NiAs-type IrSn [P63/mmc], -1.5% biaxial strain in the (11-20) plane by LDA (VWN) => near-Fermi-level density of states (DOS, window half-width ≈ 0.2 eV) 0.419 states/eV per atom, average band velocity magnitude at E_F 7.338 10⁵ m/s
tetragonal ZrCd2Sb [I-4m2], in the ZrZn2Sb lattice by LDA => near-Fermi-level density of states (DOS, window half-width ≈ 0.2 eV) 0.366 states/eV per atom, average band velocity magnitude at E_F 5.200 10⁵ m/s